Simulation summary

GaN (space group P63mc) doped with 2.7×10²¹ cm⁻³ Ge (6.25% of the N sublattice) (periodically doped with neutral impurities, r2SCAN cell parameters from before doping, excluding SOC) was studied in LAK on r²SCAN geometries (remark: not checked against measurements; the valence band edge is ill-defined), where its theoretical mean energy of the third-lowest majority-spin impurity band in the gap (above the valence band edge) equals 1.38 eV, its theoretical bottom of the third-lowest majority-spin impurity band in the gap (above the valence band edge) equals 0.75 eV, its theoretical top of the third-lowest majority-spin impurity band in the gap (above the valence band edge) equals 1.93 eV, its filling of the third-lowest majority-spin impurity band in the gap equals 81 %, its share on Ge of the third-lowest majority-spin impurity band in the gap equals 33 % and its share on Ge's neighbors of the third-lowest majority-spin impurity band in the gap equals 29 %. 4H-SiC (P63mc) doped with gallium to 1.3×10²¹ cm⁻³ (2.78% of the carbon sites) (neutral dopant in a periodic supercell, hexagonal site with 4 Si neighbors, undoped r2SCAN lattice parameters, 3m site symmetry, without SOC) was studied in HSE06 on r²SCAN geometries (remark: not checked against measurements; another form is close in energy, and other methods may prefer it; the valence band edge is ill-defined), where its theoretical mean energy of the third-lowest majority-spin impurity band in the gap (above the valence band edge) equals 1.09 eV, its theoretical bottom of the third-lowest majority-spin impurity band in the gap (above the valence band edge) equals 1.03 eV, its theoretical top of the third-lowest majority-spin impurity band in the gap (above the valence band edge) equals 1.29 eV, its filling of the third-lowest majority-spin impurity band in the gap equals 100 %, its share on Ga of the third-lowest majority-spin impurity band in the gap equals 30 % and its share on Ga's neighbors of the third-lowest majority-spin impurity band in the gap equals 24 %. GaN (space group P63mc) doped with 2.7×10²¹ cm⁻³ Si (6.25% of the N sublattice) (periodically doped with neutral impurities, r2SCAN cell parameters from before doping, excluding SOC) was studied in LAK on r²SCAN geometries (remark: not checked against measurements; the valence band edge is ill-defined), where its theoretical mean energy of the third-lowest majority-spin impurity band in the gap (above the valence band edge) equals 1.21 eV, its theoretical bottom of the third-lowest majority-spin impurity band in the gap (above the valence band edge) equals 0.63 eV, its theoretical top of the third-lowest majority-spin impurity band in the gap (above the valence band edge) equals 1.74 eV, its filling of the third-lowest majority-spin impurity band in the gap equals 81 %, its share on Si of the third-lowest majority-spin impurity band in the gap equals 26 % and its share on Si's neighbors of the third-lowest majority-spin impurity band in the gap equals 32 %.